{"formula": "polar o-phase (Pca21) ZrO2 (111) film with 4 layers of metal ions and vacuum on both sides", "case": "P_s along c, 1 × (F⁻ adsorbed on the + face, F replacing O on the − face) per cell of area 46 Å²", "xc": "r2SCAN+rVV10", "remark": "not checked against measurements", "polar displacement in the film's middle as a share of the bulk's (along the bulk's direction) [%]": 103, "polar displacement of the cations relative to the anions in the film's middle (in-plane magnitude) [Å]": 0.232, "polar displacement of the cations relative to the anions in the film's middle (toward the positive face) [Å]": 0.187}
{"formula": "polar o-phase (Pca21) HfO2 (011) film with 8 layers of metal ions and vacuum on both sides", "case": "c as the polar axis, biaxial strain of -3%, no adsorbates", "xc": "r2SCAN+rVV10", "remark": "not checked against measurements; it may have no barrier to the lower form; only metastable", "polar displacement in the film's middle as a share of the bulk's (along the bulk's direction) [%]": 63, "polar displacement of the cations relative to the anions in the film's middle (in-plane magnitude) [Å]": 0.215, "polar displacement of the cations relative to the anions in the film's middle (toward the positive face) [Å]": 0.073}
{"formula": "polar o-phase (Pca21) Hf0.5Zr0.5O2 (111) film with 5 layers of metal ions and vacuum on both sides", "case": "polar axis: c, ordering: alternate Hf and Zr planes, cell area: 45 Å², adsorbed per face: 3 H2O/cell, positive-to-negative face transfer: 1 H⁺/cell", "xc": "r2SCAN+rVV10", "remark": "not checked against measurements", "polar displacement in the film's middle as a share of the bulk's (along the bulk's direction) [%]": 102, "polar displacement of the cations relative to the anions in the film's middle (in-plane magnitude) [Å]": 0.236, "polar displacement of the cations relative to the anions in the film's middle (toward the positive face) [Å]": 0.176}